## C$_{3}$H$_{9}$ClN$_{2}$O$_{2}$ (space group P2$_{1}$, monoclinic)
HSE06 hybrid DFT results
theoretical minimum direct band gap: 6.68 eV
theoretical band gap with SOC: 6.63 eV

## MgAg$_{3}$Zn$_{8}$ (space group P3m1, trigonal)
r2SCAN meta-GGA results
L* value: 87
CIE 1976 a* coordinate: -2
CIE 1976 b* coordinate: -3
C* value in CIELAB color space: 3

## Sc2Pt4GaSn (space group Amm2)
r2SCAN meta-GGA results
absorptive part of the interband relative permittivity at 3 eV: 12
absorptive part of the interband relative permittivity at 5 eV: 11

## RbBiSiS$_{4}$ (space group P2$_{1}$/c, monoclinic)
r2SCAN with spin–orbit coupling results
band gap E$_{g}$ including spin-orbit coupling (r2SCAN): 1.84 eV

## Ag$_{2}$AuZn$_{6}$ (space group C2/m, monoclinic)
r2SCAN meta-GGA results
unscreened free-carrier plasma energy ħω_p: 8.08 eV
minimum unscreened ħω_p over polarizations: 7.48 eV
lowest volume plasmon energy E$_{p}$: 10.22 eV
localized surface plasmon resonance quality factor −ε$_{1}$/ε$_{2}$ at 633 nm: 2.0
α$_{s}$ (opaque sample): 19 %
visible transmittance T$_{vis}$ at a film thickness of 10 nm: 30 %

## C$_{12}$H$_{19}$BiCl$_{2}$N$_{2}$ (space group P$\bar{1}$, triclinic)
r2SCAN+rVV10 results
theoretical electronic band gap: 3.9 eV

## LaRuPN (space group P4/nmm)
r2SCAN meta-GGA results
P 3p PDOS per atom integrated over occupied states: 2.9
phosphorus 3p band centre (filled states only, Fermi level at zero): -5.66 eV
N 2p PDOS per atom integrated over occupied states: 4.0
nitrogen 2p band centre (filled states only, Fermi level at zero): -4.24 eV

## vanadocene (C$_{10}$H$_{10}$V)
r2SCAN+rVV10 results
conduction-band effective mass: 5.10 m_0